First-principles data

formula, space group, case, method, remark, result
Zn3HgTe4, No. 38, ordered variant in Imm2, MACE-MPA-0 (machine-learned potential), -, energy relative to the P-43m order 1.553 meV/atom
FeCo2Ni, No. 123, -0.5% (100) biaxial strain, revTPSS, -, density of states within about 0.2 eV of the Fermi level 0.811 states/eV per atom; mean Fermi velocity 3.420 10⁵ m/s; spin polarisation near the Fermi level -62.53 %; largest spin moment on one atom 2.644 μB
Sc2In2GaN5, R3m, +0.75% biaxial strain in the (0001) plane, LDA, -, volume 11.2 Å³/atom
Sc2PbTe4, No. 62, -, r2SCAN, -, electron effective mass 0.51 m_e
YLuSi2O7, No. 5, -1.6% (001) biaxial strain, vdW-DF2, -, hole mass (harmonic mean over directions) 2.916 m_e
ZnN4H8Br2, No. 12, -, PET-MAD-S 1.6 (machine-learned potential), -, volume 10.5 Å³/atom
TaPt3, Pmmn, -, revTPSS, -, calculated band gap 0.00 eV
TaNbSe5, No. 31, -, PBE0@PBE, -, calculated band gap 2.22 eV
NiAs-type molybdenum mononitride, No. 194, +0.8% (11-20) biaxial strain, PBEsol, -, strain normal to the (11-20) plane -0.584 %
In4P2NSb, No. 160, +0.5% (0001) biaxial strain, PBEsol, -, "density of states within about 0.2 eV of the Fermi level 0.127 states/eV per atom; energy relative to the unstrained cell 0.371 meV/atom; mean in-plane stress, positive in tension 0.560 GPa"
L12 yttrium trialuminide, -, -, r2SCAN+rVV10, -, density of states within about 0.2 eV of the Fermi level 0.283 states/eV per atom; mean Fermi velocity 8.603 10⁵ m/s
ScV, R-3m, -, PBEsol, doubtful, lattice constant a 2.904 Å; lattice constant c 14.18 Å; density 4.614 g/cm³; mean distance to the nearest neighbour 2.897 Å